HSEsol run on SbPS3 (Pmn2_1) (remark: doubtful: it includes the strain energy of another functional's geometry) finished: ΔE_mix vs. Pnma Sb2S3 and Pnma P2S3 = 41.41 meV per atom